Q: What does B3LYP-D4/C-PCM give for the fourth transition state in the aqueous cleavage of the Si-N bond of Si(NHSiH3)2(NH2)-NHSiH3 (a cluster model of silicon nitride) by HF2⁻ with NH4⁺ (3 further explicit waters, etchant at 1 mol/L, its parts already together, associative path; at this point: Si-N breaks)?
A: The Si-N distance (bond to the leaving group) is 2.594 Å and the magnitude of the imaginary frequency is 98 cm-1.